Calculated properties

We ran DFT (r2SCAN) on CsRb2Tl3F6 (No. 12) and found that its mean Bader atomic volume of cesium is 34.2 Å^3, its mean Bader atomic volume of rubidium is 25.5 Å^3, its mean Bader atomic volume of thallium is 29.9 Å^3 and its mean Bader atomic volume of fluorine is 16.6 Å^3.

We ran r²SCAN+U on copper(I) chromite (CuCrO2) (No. 194) and found that its mean Bader atomic volume of copper is 14.2 Å^3, its mean Bader atomic volume of chromium is 7.6 Å^3 and its mean Bader atomic volume of oxygen is 10.9 Å^3.

We ran DFT (r2SCAN) on LiEuO2 (No. 62) and found that its mean Bader atomic volume of lithium is 3.2 Å^3, its mean Bader atomic volume of europium is 15.5 Å^3 and its mean Bader atomic volume of oxygen is 16.9 Å^3.

When InSnBi2 (No. 123) is calculated with r²SCAN+rVV10, the mean Bader atomic volume of indium is 25.0 Å^3, the mean Bader atomic volume of tin is 27.2 Å^3 and the mean Bader atomic volume of bismuth is 31.1 Å^3.

When BaSr5Au3 (No. 10) is calculated with DFT (r2SCAN), the mean Bader atomic volume of barium is 39.4 Å^3, the mean Bader atomic volume of strontium is 31.8 Å^3 and the mean Bader atomic volume of gold is 62.5 Å^3.

We ran DFT (r2SCAN) on CeTl2Sn (No. 123) and found that its mean Bader atomic volume of cerium is 22.9 Å^3, its mean Bader atomic volume of thallium is 28.5 Å^3 and its mean Bader atomic volume of tin is 30.5 Å^3.

We ran r²SCAN+rVV10 on C9H14N2O7 (No. 4) and found that its mean Bader atomic volume of carbon is 7.3 Å^3, its mean Bader atomic volume of hydrogen is 3.8 Å^3, its mean Bader atomic volume of oxygen is 16.6 Å^3 and its mean Bader atomic volume of nitrogen is 15.6 Å^3.

When Y3MnB7 (No. 63) is calculated with DFT (r2SCAN), the mean Bader atomic volume of yttrium is 13.7 Å^3, the mean Bader atomic volume of manganese is 10.2 Å^3 and the mean Bader atomic volume of boron is 10.7 Å^3.

We ran DFT (r2SCAN) on CeCdTl (No. 194) and found that its mean Bader atomic volume of cerium is 24.6 Å^3, its mean Bader atomic volume of cadmium is 25.4 Å^3 and its mean Bader atomic volume of thallium is 31.9 Å^3.

We ran r²SCAN+rVV10 on Mn2PtS6 (No. 12) and found that its mean Bader atomic volume of manganese is 9.0 Å^3, its mean Bader atomic volume of platinum is 15.3 Å^3 and its mean Bader atomic volume of sulfur is 23.1 Å^3.

We ran r²SCAN+rVV10 on SrPdBi (P-6m2) and found that its mean Bader atomic volume of strontium is 19.6 Å^3, its mean Bader atomic volume of palladium is 27.9 Å^3 and its mean Bader atomic volume of bismuth is 34.7 Å^3.

When Cr3NiRh4 (No. 139) is calculated with DFT (r2SCAN), the mean Bader atomic volume of chromium is 10.1 Å^3, the mean Bader atomic volume of nickel is 11.2 Å^3 and the mean Bader atomic volume of rhodium is 16.0 Å^3.

When Ni3Cu (P63/mmc) is calculated with DFT (r2SCAN), the mean Bader atomic volume of nickel is 10.8 Å^3 and the mean Bader atomic volume of copper is 10.6 Å^3.

We ran r²SCAN+rVV10 on Tl3PaU2Te6 (No. 12) and found that its mean Bader atomic volume of thallium is 31.7 Å^3, its mean Bader atomic volume of protactinium is 24.3 Å^3, its mean Bader atomic volume of uranium is 24.7 Å^3 and its mean Bader atomic volume of tellurium is 41.3 Å^3.

We ran DFT (r2SCAN) on Ca2YBiO6 (R3) and found that its mean Bader atomic volume of calcium is 12.3 Å^3, its mean Bader atomic volume of yttrium is 12.5 Å^3, its mean Bader atomic volume of bismuth is 12.8 Å^3 and its mean Bader atomic volume of oxygen is 15.4 Å^3.

We ran r²SCAN+rVV10 on TlGaHfBr6 (No. 163) and found that its mean Bader atomic volume of thallium is 32.9 Å^3, its mean Bader atomic volume of gallium is 23.5 Å^3, its mean Bader atomic volume of hafnium is 12.6 Å^3 and its mean Bader atomic volume of bromine is 39.3 Å^3.

We ran r²SCAN+rVV10 on C16H8F4I2N2S (C2/c) and found that its mean Bader atomic volume of carbon is 9.9 Å^3, its mean Bader atomic volume of hydrogen is 6.3 Å^3, its mean Bader atomic volume of nitrogen is 15.3 Å^3, its mean Bader atomic volume of sulfur is 26.1 Å^3, its mean Bader atomic volume of iodine is 42.0 Å^3 and its mean Bader atomic volume of fluorine is 15.2 Å^3.

We ran DFT (r2SCAN) on Y2Pt4AlSn3 (No. 115) and found that its mean Bader atomic volume of yttrium is 16.9 Å^3, its mean Bader atomic volume of platinum is 27.1 Å^3, its mean Bader atomic volume of aluminum is 8.1 Å^3 and its mean Bader atomic volume of tin is 19.4 Å^3.

We ran DFT (r2SCAN) on Ca2Ni4GeP3 (No. 115) and found that its mean Bader atomic volume of calcium is 12.2 Å^3, its mean Bader atomic volume of nickel is 12.9 Å^3, its mean Bader atomic volume of germanium is 15.8 Å^3 and its mean Bader atomic volume of phosphorus is 18.2 Å^3.

When CaRhSb2 (No. 129) is calculated with DFT (r2SCAN), the mean Bader atomic volume of calcium is 14.2 Å^3, the mean Bader atomic volume of rhodium is 20.6 Å^3 and the mean Bader atomic volume of antimony is 31.0 Å^3.

We ran DFT (r2SCAN) on Pb6(BP4O16)(PO4) (P-4) and found that its mean Bader atomic volume of lead is 22.1 Å^3, its mean Bader atomic volume of boron is 1.1 Å^3, its mean Bader atomic volume of phosphorus is 2.8 Å^3 and its mean Bader atomic volume of oxygen is 15.4 Å^3.

When Mg3CoPd2In3 (No. 189) is calculated with DFT (r2SCAN), the mean Bader atomic volume of magnesium is 6.3 Å^3, the mean Bader atomic volume of cobalt is 18.1 Å^3, the mean Bader atomic volume of palladium is 27.6 Å^3 and the mean Bader atomic volume of indium is 23.6 Å^3.

We ran DFT (r2SCAN) on RbBe2P3O10 (No. 15) and found that its mean Bader atomic volume of rubidium is 27.3 Å^3, its mean Bader atomic volume of beryllium is 1.4 Å^3, its mean Bader atomic volume of phosphorus is 2.8 Å^3 and its mean Bader atomic volume of oxygen is 16.9 Å^3.

When PbCd(SeO4)2 (No. 148) is calculated with DFT (r2SCAN), the mean Bader atomic volume of lead is 21.2 Å^3, the mean Bader atomic volume of cadmium is 14.3 Å^3, the mean Bader atomic volume of selenium is 8.1 Å^3 and the mean Bader atomic volume of oxygen is 14.3 Å^3.

When Na3Pd3Cd2 (No. 189) is calculated with DFT (r2SCAN), the mean Bader atomic volume of sodium is 10.3 Å^3, the mean Bader atomic volume of palladium is 28.8 Å^3 and the mean Bader atomic volume of cadmium is 19.3 Å^3.

We ran DFT (r2SCAN) on WCr3 (Fm-3m) and found that its mean Bader atomic volume of tungsten is 18.6 Å^3 and its mean Bader atomic volume of chromium is 11.6 Å^3.

We ran r²SCAN+rVV10 on BaAg2GaSe4 (No. 23) and found that its mean Bader atomic volume of silver is 21.6 Å^3, its mean Bader atomic volume of barium is 25.9 Å^3, its mean Bader atomic volume of gallium is 13.7 Å^3 and its mean Bader atomic volume of selenium is 30.1 Å^3.

We ran DFT (r2SCAN) on LiSc2Mg5 (No. 139) and found that its mean Bader atomic volume of lithium is 4.1 Å^3, its mean Bader atomic volume of scandium is 18.9 Å^3 and its mean Bader atomic volume of magnesium is 27.6 Å^3.

We ran DFT (r2SCAN) on Pt2TlSn (No. 59) and found that its mean Bader atomic volume of platinum is 22.2 Å^3, its mean Bader atomic volume of thallium is 22.0 Å^3 and its mean Bader atomic volume of tin is 17.7 Å^3.

When VCrCoGa (No. 216) is calculated with DFT (r2SCAN), the mean Bader atomic volume of vanadium is 10.4 Å^3, the mean Bader atomic volume of chromium is 11.9 Å^3, the mean Bader atomic volume of cobalt is 13.7 Å^3 and the mean Bader atomic volume of gallium is 13.6 Å^3.

We ran DFT (r2SCAN) on VNi5Zn4 (No. 123) and found that its mean Bader atomic volume of vanadium is 10.1 Å^3, its mean Bader atomic volume of nickel is 12.2 Å^3 and its mean Bader atomic volume of zinc is 11.1 Å^3.

When SrGaO(BO3) (Pccn) is calculated with DFT (r2SCAN), the mean Bader atomic volume of strontium is 17.2 Å^3, the mean Bader atomic volume of gallium is 8.8 Å^3, the mean Bader atomic volume of boron is 1.7 Å^3 and the mean Bader atomic volume of oxygen is 17.2 Å^3.